DFT results

[DFT-PBEsol] B2 potassium iodide, tellurium-on-iodine substitution (Te_I), 1/16 substitution: a-axis lattice constant = 4.223 Å, doped-site bond distance d_avg, averaged over the 8 nearest neighbours = 3.647 Å, atomic volume change ΔΩ/Ω_0 = -0.236 %
[DFT-PBEsol] Ti₂CSi in Pmm2, No. 25, (001) biaxial strain ε_∥ = +0.8%, ordered-cell indexing: a-axis lattice constant = 2.820 Å, b-axis lattice constant = 2.980 Å, unit-cell parameter c = 6.390 Å
[DFT-PBEsol] TiSSe, freestanding sheet: a-axis lattice constant = 3.409 Å, separation of the outermost nuclei along the surface normal = 2.974 Å
[DFT-PBE] In₄NPAs₂ in P1, No. 1, oxygen-on-nitrogen substitution (O_N), 1/4 substitution: a-axis lattice constant = 4.226 Å, b-axis lattice constant = 7.181 Å, unit-cell parameter c = 7.170 Å, doped-site bond distance d_avg, averaged over the 4 nearest neighbours = 2.569 Å, atomic volume change ΔΩ/Ω_0 = 2.304 %
[DFT-PBEsol] Ca3VCAs2 in P-6m2: a-axis lattice constant = 3.685 Å, unit-cell parameter c = 12.87 Å
[PBE+D3(BJ)] HfSeTe in P3m1, No. 156: a-axis lattice constant = 3.796 Å, unit-cell parameter c = 19.13 Å, theoretical density = 8.036 g/cm^3, nearest-neighbor distance averaged over all atoms = 2.732 Å, average spacing between neighboring layers = 6.376 Å
[DFT-PBEsol] Fe₂S₃O₁₂ in R-3, No. 148, cobalt-on-iron substitution (Co_Fe) (site 2 of 2), 1/4 substitution: a-axis lattice constant = 8.236 Å, unit-cell parameter c = 22.37 Å, doped-site bond distance d_avg, averaged over the 6 nearest neighbours = 1.980 Å, atomic volume change ΔΩ/Ω_0 = -1.129 %
[DFT-PBE] TaMoN2 in P-3m1, C substituting for N, 12.5% C: a-axis lattice constant = 2.909 Å, unit-cell parameter c = 5.779 Å, doped-site bond distance d_avg, averaged over the 6 nearest neighbours = 2.198 Å, atomic volume change ΔΩ/Ω_0 = 0.738 %